- Ge(100)-(2×1) passivated with one H per dimer atom, in which 1.6 H/nm² have been swapped for Br, reaction H(surface) + 1/2 Br2(g) → Br(surface) + 1/2 H2(g), simulation cell with a 1.28 nm² cross-section parallel to the surface: rev-vdW-DF2//r2SCAN+rVV10 (remark: r2SCAN+rVV10 missed its lab check on metals) mean differential reaction energy over the range from zero to this coverage -1.36 eV
- elementary step COOH* → CO2* + H* on the Si-terminated ZrSi2(021) surface, axes c < a < b: optB88-vdW//rev-vdW-DF2 (remark: not checked against measurements) ΔE of reaction with adsorbates at infinite separation -0.29 eV
- C on Si's site with added H near the interface of nitrided SiO2 on 4H-SiC(11-20), 6.8 Å into the 4H-SiC from interface 1: HSE06 hybrid DFT (remark: one site in one model; shallow levels aren't counted; the passivant doesn't stay bonded at the defect) q(EF = E_VBM), 4H-SiC 1 e, equilibrium charge state at EF = EC in 4H-SiC -1 e
- Au_Si near the SiO2/Si(001) interface, 3.6 Å deep in Si, measured from interface 1: HSE06 hybrid DFT (remark: one site in one model; shallow levels aren't counted) stable charge state q for EF = EV (Si) 1 e, stable charge state at the Si CBM -1 e
- NH2/NH-terminated β-Si3N4(0001) (6.0 and 6.0 nm⁻², respectively), reaction N-H* + Si(NCO)4 → N-Si(NCO)3* + HNCO (first ligand exchange), calculated in a cell of 1.50 square nanometers: HSE06-D3(BJ)//r2SCAN+rVV10 with a ωB97M-V cluster correction (remark: not checked against measurements) initial-state adsorption energy ΔE_ads (negative if energetically favourable) -0.78 eV, energy of reaction ΔEr (reactants and products both separated) -0.62 eV, reaction energy from isolated reactants to adsorbed products (before desorption) -1.13 eV, energy cost of releasing the product molecule from the surface into the gas phase 0.51 eV
- In-Ga-Zn oxide (amorphous, 3:1:1 metal atomic ratio), O atom (bonded to 3 In and 1 Zn; 2.55 Å from the defect) at an O vacancy holding one H (charge +1; as H on metal; the missing O was bonded to 2 In and 2 Zn; nearest metals Zn at 1.9 Å, Zn at 1.9 Å, In at 2.1 Å, In at 2.5 Å and Zn at 3.7 Å): HSE06 on r2SCAN geometries (remark: such values missed their lab check; a learned potential made the glass) ¹⁷O NMR quadrupolar coupling parameter C_Q 2.00 MHz
- In-Ga-Zn oxide (amorphous, 2:1:3 metal atomic ratio), In atom (bonded to 6 O at 2.13 to 2.36 Å), pristine, quenched model 3: r2SCAN meta-GGA (remark: such values missed their lab check, which had only other elements; a learned potential made the glass; the sign means little, as η is near 1) quadrupole coupling constant C_Q of ¹¹⁵In 116 MHz, quadrupolar asymmetry 0.97
- amorphous In2O3, In atom (bonded to 5 O and 1 H; to 6 O without the defect; 2.13 Å from the defect) at an O vacancy holding one H (charge +1; as H on metal; the missing O was bonded to 4 In; nearest metals In at 2.0 Å, In at 2.3 Å, In at 2.4 Å, In at 2.8 Å and In at 4.0 Å): r2SCAN meta-GGA (remark: not checked against measurements; a learned potential made the glass; without the cell's charged background, about 0.2 eV higher per unit of positive charge; with the core hole its sign may differ) In 1s binding energy shift without final-state effects, relative to the In average in the defect-free film 0.34 eV, change in the atom's initial-state In 1s binding energy on introducing the defect 0.27 eV
- aqueous equilibrium [Co(NO3)2(H2O)3] + NO3⁻ ⇌ [Co(NO3)3(H2O)3]⁻, ligand, in any protonation state: nitrate: r2SCAN-D4/SMD//B3LYP-D4 with no outer waters (remark: the same calculation in ωB97M-V/SMD missed its lab check; the method's mean absolute error on like measurements is 10.1 log units) log10 of the complex formation constant at 25 °C -0.2
- short-circuited WN(0001)/Ga0.67Sc0.33N(0001)/WN(0001) capacitor with a wurtzite film and W-terminated electrodes, 8 cation planes thick, ordered alloy with zigzag chains of the rarer cation, NiAs-type WN strained to fit the film, single domain: r2SCAN+rVV10 (remark: the same calculation in HSE06 missed its lab check; an interface reacted) EC − EF at the interface that the polarisation points away from 1.07 eV, n-type Schottky barrier with polarisation pointing towards the interface 1.10 eV, hole injection barrier at the electrode from which the polarization points away 2.38 eV, p-type SBH (polarization into the interface) 2.35 eV
- first-order saddle point on the gas-phase protolysis pathway from AlH(CH3)2 + PH3 to Al(CH3)2(PH2) + H2, on the singlet surface: ωB97X-D3(BJ) magnitude of the imaginary vibrational frequency 1150 cm^-1, length of the extra aluminum-hydrogen bond connecting the two reaction partners 1.74 Å, Mayer bond order of the additional Al–H bond between the two reactants 0.26, Σq_Hirshfeld (atoms of reactant 1) 0.00 e
- 2H-WSe2 (P63/mmc) substitutionally doped with bromine to 6.7×10²⁰ cm⁻³ (2.08% of the selenium sites), bulk layered compound, periodic impurities in the neutral charge state, lattice vectors from r2SCAN+rVV10 before doping, SOC off: LAK on r2SCAN+rVV10 geometries (remark: not checked against measurements) energy of the conduction valley at 0.25 of the way from K to H relative to the band edge in the undoped host 0.262 eV, shift on doping of the conduction valley located 0.25 of the way from K to H relative to the conduction band minimum 0.070 eV, depth of the K valence valley below the VBM, undoped host 0.222 eV, doped-minus-undoped depth of the valence valley at K below the valence band edge -0.006 eV